When the Nᵢ–Ge_Si complex in c-Si (charge 0, spin 1/2, about Cs symmetry, nucleus: Si with 4 Si at 2.37 to 2.46 Å, 3.31 Å from the atom with the most spin) is calculated with HSE, the net unpaired spin inside the atomic Voronoi polyhedron is 0.052 electrons, the s-projected spin magnetization within the atom's PAW sphere is 0.009 electrons and the integrated d spin density inside the atomic PAW sphere is 0.007 electrons.